At the r²SCAN+D3(BJ)-ATM level, Rb2AgRhH6 in P-3m1, trigonal (under biaxial strain of -1.5% in the (0001) plane) (remark: without LO-TO splitting) shows a top optical phonon of 1840 cm-1.